DFT results

crystal  space group  case  measured  method  remark  result
ordered MoGe0.25Sn0.75  P-6m2  -  -  rev-vdW-DF2  -  near-Fermi-level density of states (DOS, window half-width ≈ 0.2 eV) 0.672 states/eV per atom
CaMgNi2P2  P-3m1  -  -  GGA-PBEsol  -  electrical resistivity at 300 K 21.9 uOhm cm
IrPtRhTi  Pmmm  -  -  HSE  -  cell volume per atom 14.2 Å^3/atom
Cu2InSb  R-3m  -  -  PET-OMat-S (machine-learned potential)  without LO-TO splitting  maximum zone-center phonon frequency (no LO-TO splitting) 155 cm-1
ZB InP  -  -  band gap 1.34 eV (zincblende, 300 K, direct)  HSE  -  computed smallest direct gap 1.389 eV
Li2Ni3Ti  P4/mmm  -  -  GGA-PBEsol  -  second-order elastic constant C44 53.91 GPa; Poisson's ratio (Voigt–Reuss–Hill average) 0.309
Pd2Pt  P-3m1  +3% biaxial strain parallel to (0001)  -  HSE  -  near-Fermi-level density of states (DOS, window half-width ≈ 0.2 eV) 1.109 states/eV per atom; mean magnitude of the group velocity on the Fermi surface 4.264 10⁵ m/s; E(ε) − E(0) 18.78 meV per atom; ⟨σ_∥⟩ (tension positive) 6.481 GPa
InLaTe2  R3m  under uniaxial strain of -1% in the [11-20] direction  -  vdW-DF  -  E(ε) − E(0) 0.419 meV per atom; uniaxial stress σ (positive in tension) -0.315 GPa
Ba2ClInO3  P4/nmm  -  -  GGA-PBEsol  -  static ε_r 25.3
CuFr5O2Te  P4/mmm  -  -  HSE  -  computed band gap 1.46 eV
ZrTiSb2  R-3m  -  -  PBEsol+DMFT  -  maximum PM-phase persistent d-shell moment 0.411 Bohr magnetons; instantaneous d-shell moment (maximum over sites) 1.706 Bohr magnetons; quasi-particle mass in units of the bare band mass 1.310
ordered LaI2.5Br0.5  Amm2  -  -  r2SCAN+D3(BJ)  -  cell volume per atom 38.5 Å^3/atom
MgHgSn2As2P2  C2  -  -  MACE-MPA-0 (machine-learned potential)  -  isotropic shear modulus μ (Hill approximation) 15.27 GPa; Hill-averaged Young's modulus 41.90 GPa; highest Gamma-point phonon wavenumber of the calculated cell 338.1 cm-1; energy of mixing ΔE_mix (reference states: MgHgSn2As4 and MgHgSn2P4, both in space group I-4) 6.049 meV per atom; Poisson's ratio (Voigt–Reuss–Hill average) 0.372; speed of sound (longitudinal, polycrystalline) 3.805 km s⁻¹
CuAu-ordered Ga0.5Al0.5N  -  -  -  GW (G0W0 from PBE)  -  computed smallest direct gap 4.310 eV
CoNZn3  P4/mmm  -  -  SevenNet-0 (machine-learned potential)  -  isotropic shear modulus μ (Hill approximation) 20.80 GPa; Hill-averaged Young's modulus 59.04 GPa; second-order elastic constant C11 165.6 GPa; second-order elastic constant C12 70.33 GPa; second-order elastic constant C13 102.6 GPa; second-order elastic constant C33 250.2 GPa
L12 Al3Ti  -  -  Al3Ti (DO_22, I4/mmm): Young's modulus 216 GPa (298 K); Al3Ti (tI8, I4/mmm): shear modulus 93 GPa (polycrystal, average of single-crystal constants)  GGA-PBEsol  -  near-Fermi-level density of states (DOS, window half-width ≈ 0.4 eV) 0.567 states/eV per atom; isotropic shear modulus μ (Hill approximation) 74.56 GPa; Hill-averaged Young's modulus 183.0 GPa; second-order elastic constant C11 199.2 GPa; second-order elastic constant C12 68.22 GPa; second-order elastic constant C44 81.31 GPa
CrMo3Ti2  R-3m  -  -  MACE-MPA-0 (machine-learned potential)  -  v_t (polycrystal) 2.890 km s⁻¹; Debye temperature from elastic constants 384.7 K
CoCu7  Fm-3m  -  -  PBEsol+SOC  not the ground state  near-Fermi-level density of states (DOS, window half-width ≈ 0.2 eV) 0.648 states/eV per atom; max. atomic spin moment m_s 0.982 Bohr magnetons; maximum absolute m_orb over all atomic sites 0.100 Bohr magnetons
ordered Mg0.2Hg0.8S0.8Se0.2  R3m  -  -  PET-OMAD-S (machine-learned potential)  -  bulk modulus 56 GPa
Li3PTe4  P-43m  -  -  GGA-PBEsol  -  conduction-band effective mass 0.69 m0
Al2InY6Zn3  Immm  -  -  GGA-PBEsol  -  Debye temperature from elastic constants 316.0 K
AsPbSbZn  Cc  -  -  PET-MAD-S 1.6 (machine-learned potential)  -  enthalpy of formation -0.07 eV atom⁻¹
ordered La2Al2Se0.5S0.5  C2/m  -  -  TASK  -  near-Fermi-level density of states (DOS, window half-width ≈ 0.4 eV) 0.339 states/eV per atom
ordered KLiMg0.5Zn0.5Te2  Cm  -  -  r²SCAN  -  static ε_r 8.6